First-principles data

TaNi in Pm-3m; HISS (remark: without LO-TO splitting); ω<sub>max</sub>(Γ): 32 cm⁻¹
LuNiGa<sub>5</sub> intermetallic in P4/mmm; HSE06 (remark: without LO-TO splitting); ω<sub>max</sub>(Γ): 236 cm⁻¹
Sc3HfZn4 in P4/mmm; HSE06 (remark: without LO-TO splitting); ω<sub>max</sub>(Γ): 219 cm⁻¹
CsRbSrH<sub>4</sub> (cesium rubidium strontium hydride) in Cmcm; PBEsol (remark: without LO-TO splitting); ω<sub>max</sub>(Γ): 1285 cm⁻¹
C<sub>18</sub>H<sub>8</sub>N<sub>4</sub>O<sub>2</sub> in P2<sub>1</sub>/c; r2SCAN+D3(BJ) (remark: without LO-TO splitting); ω<sub>max</sub>(Γ): 3213 cm⁻¹
AgPb<sub>2</sub>As<sub>3</sub> (silver lead arsenide) in Cc; PET-OMat-S (machine-learned potential) (remark: without LO-TO splitting); ω<sub>max</sub>(Γ): 182 cm⁻¹
ordered Mg<sub>0.625</sub>Hg<sub>0.375</sub> in Cmmm; MACE-MPA-0 (machine-learned potential) (remark: without LO-TO splitting); ω<sub>max</sub>(Γ): 232 cm⁻¹
In3Ga4Sb3As4 in R3m; PET-OMat-S (machine-learned potential) (remark: without LO-TO splitting); ω<sub>max</sub>(Γ): 243 cm⁻¹
Ag<sub>8</sub>Al intermetallic in C2/m; EAM (force field) (remark: without LO-TO splitting); ω<sub>max</sub>(Γ): 215 cm⁻¹
ordered Cd<sub>0.4</sub>Zn<sub>0.6</sub>S<sub>0.6</sub>Se<sub>0.4</sub> in R3m; PBEsol (remark: without LO-TO splitting); ω<sub>max</sub>(Γ): 333 cm⁻¹
Ga2SSeTe in Cm; vdW-DF2 (remark: without LO-TO splitting); ω<sub>max</sub>(Γ): 276 cm⁻¹
Ba<sub>2</sub>Lu<sub>2</sub>O<sub>5</sub> (barium lutetium oxide) in P4/mmm; HISS+SOC (remark: without LO-TO splitting); ω<sub>max</sub>(Γ): 739 cm⁻¹
AgBi<sub>2</sub>S<sub>3</sub>F in P2<sub>1</sub>/m; PET-MAD-S 1.6 (machine-learned potential) (remark: without LO-TO splitting); ω<sub>max</sub>(Γ): 299 cm⁻¹
Nb<sub>5</sub>Pd intermetallic in Cmmm; SevenNet-0 (machine-learned potential) (remark: without LO-TO splitting); ω<sub>max</sub>(Γ): 167 cm⁻¹
Ti2Ni4CdGa in P4/mmm; r2SCAN (remark: without LO-TO splitting); ω<sub>max</sub>(Γ): 282 cm⁻¹
Pt<sub>10</sub>PbSi (platinum lead silicide) in Pmmm; PBEsol (remark: without LO-TO splitting); ω<sub>max</sub>(Γ): 217 cm⁻¹